Calculated properties

r2SCAN+rVV10 gives SiB$_2$CS$_2$ [R3m, #160] a formation enthalpy of -0.4 eV/atom. r2SCAN meta-GGA predicts that ErRuO$_4$ [P2$_1$/c, #14] (remark: 4f moments left out) has a total magnetic moment per atom of 0.0 μB/atom. r2SCAN+U gives CoIrO3 [P-421m] a formation enthalpy of -1.0 eV/atom. r2SCAN+DMFT at 600 K with a fixed double counting predicts that NiPd$_3$Cu$_2$ [P$\bar{3}$m1, #164] (double counting: fixed, bands: r2scan, kelvin: 600) has a smaller of the magnetic-ion shares of the valence and conduction band edge states in DMFT, taken as 0 when no gap exists or a wide band sets it of 0.00 %. r2SCAN meta-GGA predicts that Fe$_6$CoIrPt [P$\bar{3}$m1, #164] has a mean atomic volume of 13 Å3/atom. r2SCAN meta-GGA gives NaCa$_3$Mn$_4$Te$_8$ [P$\bar{3}$m1, #164] (remark: the magnetic order is undecided) a maximum local moment m$_{max}$ of 4.45 μB, a saturation magnetic polarisation J$_s$ of 0.00 T, a spin polarization ratio at the Fermi energy (absolute value) of 0.00 % and an energy gain of the FM state over the most stable alternative spin configuration of -1.8 meV per magnetic atom. r2SCAN meta-GGA gives Li$_2$B$_3$O$_2$N$_2$F [Cmc2$_1$, #36] a mean atomic volume of 7 Å3/atom. r2SCAN meta-GGA predicts that the (211) surface of TiTaMn6 [Fm-3m] has a surface energy σ of 2.0 J/m2. r2SCAN meta-GGA gives TiCu$_3$Au$_2$ [I4/mmm, #139] a mean atomic volume of 15 Å3/atom. r2SCAN meta-GGA gives BaNiAlSi$_2$ [Pnma, #62] a total magnetic moment per atom of 0.0 μB/atom. HSE06 hybrid DFT gives U$_2$SiO$_8$·2H$_2$O [Fddd, #70] a theoretical lowest direct bandgap of 4.09 eV. GGA-PBEsol gives B3V2Zn [Cmcm] a B$_0$ of 212 GPa. r2SCAN+U gives Ho2CrO5 [Pnma] a mean atomic volume of 13 Å3/atom. r2SCAN meta-GGA predicts that the (01$\bar{1}$8) surface plane of Zn$_2$Ga$_2$Al$_2$As$_4$SeS [P3m1, #156] has a surface energy σ of 0.7 J/m2. r2SCAN meta-GGA predicts that Ga2TaO3 [Pc] has a mean atomic volume of 14 Å3/atom. When AgBr (Fm-3m) is measured, the cohesive energy is 119 kcal/mol (six-coordinate structure). When AgBr (bromyrite, Fm-3m) is measured, the density is 6.474 g/cm³. r2SCAN meta-GGA predicts that zinc-blende AgBr has a ρ of 5.12 g/cc, an energy relative to competing phases of 32 meV/atom and an atomization energy per atom of 2.52 eV/atom. r2SCAN+U+rVV10 gives Mn(NH$_2$)$_2$ [P4$_2$/nmc, #137] a ρ of 2.34 g/cc and an energy relative to competing phases of -21 meV/atom. r2SCAN meta-GGA predicts that Ta$_4$NiH$_5$ [F222, #22] has a total magnetic moment per atom of 0.0 μB/atom. HSE06 hybrid DFT predicts that MoRuAs$_2$ [P2$_1$, #4] has a theoretical bandgap of 0.0 eV. G₀W₀@r2SCAN gives BeSiN2 [R32] a theoretical direct QP gap (G₀W₀+SOC) of 5.76 eV and a theoretical E$_g$,dir − E$_g$ (G0W0+SOC) of 0.00 eV. r2SCAN+rVV10 gives Ti5Ge2 [Pnma] (no spin) a theoretical bandgap of 0.0 eV. Experiment gives PbFe4O7 (plumboferrite, P312) a density of 6.55 g/cm³ (calculated from X-ray cell). HSE06 hybrid DFT gives PbFe$_4$O$_7$ [P2$_1$/m, #11] a theoretical lowest direct bandgap of 3.28 eV, a ρ of 5.76 g/cc and an energy relative to competing phases of 30 meV/atom. r2SCAN meta-GGA predicts that ClF$_5$ [I4, #79] has a formation enthalpy of -0.7 eV/atom. r2SCAN meta-GGA predicts that NaCl-type TmSb has a B$_0$ of 67 GPa.